Simulation summary

crystal & system & theory & shortest F-Mo distance from the solute [Å] & Bader charge of the F solute [e] & Voronoi volume of the F solute [Å³] \\
\hline
sigma-9 (114)[1-10] symmetric tilt grain boundary in bcc Mo containing F & most stable site, one solute atom per 0.84 nm² & DFT (r2SCAN) & 2.18 & -0.82 & 13.8 \\